Computed values

crystal	space group	system	theory	nearest-neighbor distance of As at the dislocation core, charge state 0 [Å]	Löwdin atomic charge of As at the dislocation core (defect charge state 0) [e]	distance r from the core center, most stable site, charge state 0 [Å]	Voronoi excess volume, before segregation, of its most favourable core site at charge 0 [%]
cubic GaAs	#216	Ga-site As at the As core of the vacancy-type Frank partial dislocation, Burgers vector 1/3⟨111⟩, line along ⟨110⟩, fault plane (111), lowest core structure found, one defect per 16.0 Å of line	r²SCAN	2.43	0.17	2.2	2.6